We ran r2SCAN on tetragonal Cs1 Cu4 Se3 [P4/mmm, no. 123] and found that its E_form is -0.46 eV atom⁻¹.

When orthorhombic C1 Co2 Sc1 Si1 [Cmcm, no. 63] is calculated with r2SCAN, the net spin moment is 0.00 μB/atom.